PBEsol run on Co3Ni2Si10 (space group I4/mmm) finished: electronic DOS in a window of about ±0.4 eV centered on the Fermi energy = 0.212 states/eV per atom, polycrystalline shear modulus in the Voigt-Reuss-Hill approximation = 80.42 GPa, Young's modulus (Voigt–Reuss–Hill average) = 210.9 GPa, C11 = 308.7 GPa, C12 = 99.76 GPa, C13 = 151.1 GPa
PBEsol run on PtPdNi2Si3Ge (space group Pm) finished: electronic DOS in a window of about ±0.4 eV centered on the Fermi energy = 0.303 states/eV per atom, enthalpy of mixing ΔH_mix from the Pm end members PtPdNi2Ge4 and PtPdNi2Si4 = 1.255 meV per atom
HSE06 run on cubic perovskite CsEuF3, Ca_Eu center, site fraction 1/8 finished: electronic DOS in a window of about ±0.4 eV centered on the Fermi energy = 0.001 states/eV per atom, total magnetization of the cell = 49 Bohr magnetons, maximum spin magnetic moment on a single atom = 6.830 Bohr magnetons
HSE06 run on AgBi2F8 (space group C2/m), neutral Va_F center (next to 2 Ag), 33-atom simulation cell finished: electronic DOS in a window of about ±0.4 eV centered on the Fermi energy = 0.107 states/eV per atom
PBEsol run on YGa2Sb (space group P4/mmm) finished: electronic DOS in a window of about ±0.4 eV centered on the Fermi energy = 0.363 states/eV per atom
r2SCAN+rVV10 run on Cu2BiO4 (space group C2/c) finished: electronic DOS in a window of about ±0.4 eV centered on the Fermi energy = 0.300 states/eV per atom, DOS spin polarization near EF = 62.28 %, maximum spin magnetic moment on a single atom = 0.330 Bohr magnetons
optB88-vdW run on Zr2TaC2N (space group P3m1), B substituting for C (next to 3 Ta and 3 Zr), 1 in 8 finished: electronic DOS in a window of about ±0.4 eV centered on the Fermi energy = 0.266 states/eV per atom
r2SCAN run on Hf2PdZnGe2 (space group Pmc21), Au substituting for Zn, 1 in 4 finished: electronic DOS in a window of about ±0.4 eV centered on the Fermi energy = 0.446 states/eV per atom
r2SCAN run on ZrPt5Sb (space group P4/mmm), Hf_Zr center, site fraction 1/4 finished: electronic DOS in a window of about ±0.4 eV centered on the Fermi energy = 0.408 states/eV per atom
PBEsol run on La2Pd3InGa4 (space group C222), Pb_Ga center (site 1 of 3), site fraction 1/12 finished: electronic DOS in a window of about ±0.4 eV centered on the Fermi energy = 0.558 states/eV per atom
HSE12s run on Cu2InSe2S (space group Cc) finished: electronic DOS in a window of about ±0.4 eV centered on the Fermi energy = 0.406 states/eV per atom
SOGGA11 run on Co4Pt5Ni4 (space group P-1), Ga_Co center, site fraction 1/8 finished: electronic DOS in a window of about ±0.4 eV centered on the Fermi energy = 1.265 states/eV per atom, DOS spin polarization near EF = -50.45 %, total magnetization of the cell = 19.92 Bohr magnetons, maximum spin magnetic moment on a single atom = 1.803 Bohr magnetons
optPBE-vdW run on Ti5TaIr2 (space group P-4m2), neutral Va_Ti center (site 1 of 2), 32-atom simulation cell finished: electronic DOS in a window of about ±0.4 eV centered on the Fermi energy = 1.205 states/eV per atom
PBEsol run on Al2AsSb (space group R-3m), neutral Va_Al center, 28-atom simulation cell finished: electronic DOS in a window of about ±0.4 eV centered on the Fermi energy = 0.353 states/eV per atom
LDA run on Ni2SbTe3 (space group P-3m1) finished: electronic DOS in a window of about ±0.4 eV centered on the Fermi energy = 0.531 states/eV per atom
r2SCAN+D3(BJ)-ATM run on Cu6InSi (space group Pmm2) finished: electronic DOS in a window of about ±0.4 eV centered on the Fermi energy = 0.275 states/eV per atom
WC run on Co11Pd3 (space group P3m1), Zn_Co center (site 9 of 11), doped with 9.09% zinc finished: electronic DOS in a window of about ±0.4 eV centered on the Fermi energy = 0.893 states/eV per atom, DOS spin polarization near EF = -54.19 %, total magnetization of the cell = 17.13 Bohr magnetons, maximum spin magnetic moment on a single atom = 1.737 Bohr magnetons
HSE12s run on W2Ru3Co3 (space group P-6m2) finished: electronic DOS in a window of about ±0.4 eV centered on the Fermi energy = 0.404 states/eV per atom
PBEsol run on BaIrP (space group P2_13), neutral Va_Ba center, 48-atom simulation cell finished: electronic DOS in a window of about ±0.4 eV centered on the Fermi energy = 0.381 states/eV per atom
vdW-DF3-opt1 run on Ti4InC2P (space group P-6m2), Mg_Ti center (site 2 of 2), site fraction 1/16 finished: electronic DOS in a window of about ±0.4 eV centered on the Fermi energy = 0.515 states/eV per atom
r2SCAN run on cubic PdSe2, W_Pd center, site fraction 1/8 finished: electronic DOS in a window of about ±0.4 eV centered on the Fermi energy = 0.559 states/eV per atom
HSE06 run on Ir2Zn2B (space group P4/mbm), neutral Ir vacancy, 40-atom cell finished: electronic DOS in a window of about ±0.4 eV centered on the Fermi energy = 0.235 states/eV per atom
HSE06 run on MgCdTe2 (space group C2/m), neutral Va_Te center (next to 4 Cd and 2 Mg), 48-atom simulation cell finished: electronic DOS in a window of about ±0.4 eV centered on the Fermi energy = 0.089 states/eV per atom
LDA run on CrAl2 (space group I4_1/amd) finished: electronic DOS in a window of about ±0.4 eV centered on the Fermi energy = 0.644 states/eV per atom, DOS spin polarization near EF = 26.41 %, maximum spin magnetic moment on a single atom = 2.569 Bohr magnetons
r2SCAN run on Ta4V3C7 (space group R-3m), P_C center (site 4 of 4), doped with 14.3% phosphorus finished: electronic DOS in a window of about ±0.4 eV centered on the Fermi energy = 0.484 states/eV per atom
PBEsol run on Sr2CaAu4Ga3 (space group P-4m2), neutral Ca_i center, 30-atom simulation cell finished: electronic DOS in a window of about ±0.4 eV centered on the Fermi energy = 0.474 states/eV per atom
HSE03 run on Nb2VWC3 (space group R3m), neutral Va_Nb center (3-fold site), 28-atom simulation cell finished: electronic DOS in a window of about ±0.4 eV centered on the Fermi energy = 0.406 states/eV per atom
TPSS run on Hf4Zr2TiN7 (space group R3m), C_N center (site 4 of 7), doped with 14.3% carbon finished: electronic DOS in a window of about ±0.4 eV centered on the Fermi energy = 0.309 states/eV per atom
PBEsol run on TiAgZn2 (space group P4/mmm) finished: electronic DOS in a window of about ±0.4 eV centered on the Fermi energy = 0.765 states/eV per atom
HSE06 run on Sc5PS4 (space group Immm), neutral Va_Sc center (site 3 of 3), 30-atom simulation cell finished: electronic DOS in a window of about ±0.4 eV centered on the Fermi energy = 0.344 states/eV per atom
LDA run on Pb3Sn2HgTe6 (space group Pm), neutral Va_Sn center (site 1 of 2), 24-atom simulation cell finished: electronic DOS in a window of about ±0.4 eV centered on the Fermi energy = 0.412 states/eV per atom
r2SCAN+SOC run on ZrCuAl2 (space group C2/m), Ta_Zr center (16-fold site), site fraction 1/9 finished: electronic DOS in a window of about ±0.4 eV centered on the Fermi energy = 0.276 states/eV per atom